Simulation summary

RPBE on rescaled r2SCAN geometries predicts that one additional C atom incorporated in an amorphous Ta₅₀Si₂₀N₃₀ matrix (single cell, lowest-energy configuration, local environment Ta (2.16, 2.19, 2.21, 2.21, 2.26, 2.76 Å), no ZPE) (remark: not checked against measurements; a cell of the glass isn't fully settled; a most stable site has a host atom moved to another place, and a lower one may have been missed; a learned potential made the glass) has a per-atom solution energy at the ground-state site, relative to diamond of -0.52 eV. RPBE on rescaled r2SCAN geometries gives one additional C atom incorporated in an amorphous Ta₇₅Si₂₅ matrix (mean of the supercells, without zero-point correction) (remark: not checked against measurements; the glass itself settled at a site, which makes this unsure; a most stable site has a host atom moved to another place, and a lower one may have been missed; a learned potential made the glass) a per-atom solution energy at the ground-state site, relative to diamond of -1.68 eV. PBEsol on rescaled r2SCAN geometries predicts that an extra S atom in amorphous W2N (in one cell, at the most stable site, with nearby atoms W 2.37, W 2.40, W 2.44, W 2.54, W 2.55, N 2.61, N 2.63, W 2.71 Å away, without zero-point energy) (remark: not checked against measurements; a most stable site has a host atom moved to another place, and a lower one may have been missed; a learned potential made the glass) has a solution energy E_sol at the lowest-energy site (per atom, referenced to triplet S₂ gas) of -1.94 eV. r2SCAN predicts that one additional N atom incorporated in an amorphous Ta₄N matrix (mean of the supercells, without zero-point correction) (remark: not checked against measurements; a learned potential made the glass) has a solution energy per atom at the most stable site relative to N₂ gas of -2.84 eV. PBEsol on rescaled r2SCAN geometries predicts that an extra C atom in amorphous Ta50C25N25 (in one cell, at the most stable site, with nearby atoms Ta 2.07, Ta 2.28, Ta 2.31, Ta 2.35, Ta 2.44 Å away, without zero-point energy) (remark: not checked against measurements; a most stable site has a host atom moved to another place, and a lower one may have been missed; a learned potential made the glass) has a per-atom solution energy at the ground-state site, relative to diamond of -0.14 eV. r2SCAN gives one additional O atom incorporated in an amorphous Mo₃₆Si₁₈N₄₆ matrix (in one cell, at the most stable site, with nearby atoms Si 1.65, Mo 2.03, Mo 2.08 Å away, without zero-point energy) (remark: not checked against measurements; a learned potential made the glass) a solution energy E_sol at the lowest-energy site (per atom, referenced to triplet O₂ gas) of -3.41 eV. PBEsol on rescaled r2SCAN geometries predicts that one additional He atom incorporated in an amorphous MoN matrix (in one cell, at the most stable site, with nearby atoms N 2.13, N 2.22, N 2.23, Mo 2.28, N 2.28, Mo 2.68, Mo 2.73, Mo 2.85, Mo 2.88 Å away, without zero-point energy) (remark: not checked against measurements; a learned potential made the glass) has an insertion energy at the most favourable site per atom, with respect to He gas of 1.05 eV. r2SCAN gives an extra H atom in amorphous Ru37Ta37N26 (in one cell, at the most stable site, with nearby atoms Ru 1.74, Ru 1.75, Ta 2.17 Å away, without zero-point energy) (remark: not checked against measurements; a learned potential made the glass) a solution energy per atom at the most stable site relative to H₂ gas of -0.19 eV. PBEsol on rescaled r2SCAN geometries gives an extra F atom in amorphous Ta75Si25 (in one cell, at the most stable site, with nearby atoms Ta 2.09, Ta 2.17, Ta 2.21, Ta 2.22 Å away, without zero-point energy) (remark: not checked against measurements; a learned potential made the glass) a solution energy per atom at the most stable site relative to F₂ gas of -2.08 eV. PBEsol on rescaled r2SCAN geometries gives one additional He atom incorporated in an amorphous Ta₄N₅ matrix (in one cell, at the most stable site, with nearby atoms N 2.44, N 2.44, N 2.47, N 2.49, N 2.51, N 2.51, Ta 2.59, Ta 2.71, Ta 2.76, Ta 3.08, Ta 3.18 Å away, without zero-point energy) (remark: not checked against measurements; a learned potential made the glass) an insertion energy at the most favourable site per atom, with respect to He gas of 0.60 eV. r2SCAN gives one additional B atom incorporated in an amorphous Ru₅₀Ta₅₀ matrix (in one cell, at the most stable site, with nearby atoms Ru 2.08, Ru 2.14, Ru 2.18, Ta 2.31, Ru 2.50, Ta 2.59, Ta 2.61, Ta 2.67 Å away, without zero-point energy) (remark: not checked against measurements; a learned potential made the glass) a solution energy per atom at the lowest-energy site, referenced to α-rhombohedral B of -1.32 eV. r2SCAN gives one additional Br atom incorporated in an amorphous Ru₅₀Ta₅₀ matrix (mean of the supercells, without zero-point correction) (remark: not checked against measurements; a site's energy may be too low, if the glass itself settled; a most stable site has a host atom moved to another place, and a lower one may have been missed; a learned potential made the glass) a solution energy per atom at the most stable site relative to Br₂ gas of 1.65 eV. PBEsol on rescaled r2SCAN geometries gives an extra B atom in amorphous Ti35Si22N43 (in one cell, at the most stable site, with nearby atoms N 1.46, Ti 2.08, Ti 2.37, Ti 2.47 Å away, without zero-point energy) (remark: not checked against measurements; a most stable site has a host atom moved to another place, and a lower one may have been missed; a learned potential made the glass) a solution energy per atom at the lowest-energy site, referenced to α-rhombohedral B of -0.30 eV. r2SCAN gives an extra Cl atom in amorphous Ti37Al27C36 (in one cell, at the most stable site, with nearby atoms Al 2.30, Ti 2.41, Ti 2.57, Ti 2.71 Å away, without zero-point energy) (remark: not checked against measurements; the glass itself settled at a site, which makes this unsure; a most stable site has a host atom moved to another place, and a lower one may have been missed; a learned potential made the glass) a solution energy per atom at the most stable site relative to Cl₂ gas of -1.16 eV. r2SCAN gives an extra F atom in amorphous Ru37Ta37N26 (in one cell, at the most stable site, with nearby atoms Ta 2.16, Ta 2.19, Ta 2.59 Å away, without zero-point energy) (remark: not checked against measurements; a most stable site has a host atom moved to another place, and a lower one may have been missed; a learned potential made the glass) a solution energy per atom at the most stable site relative to F₂ gas of -3.36 eV. RPBE on rescaled r2SCAN geometries predicts that an extra H atom in amorphous Cu60Zr40 (mean over cells, without zero-point energy) (remark: the same calculation in r2SCAN missed its lab check on diffusion barriers; a learned potential made the glass) has a solution energy per atom at the most stable site relative to H₂ gas of -0.67 eV.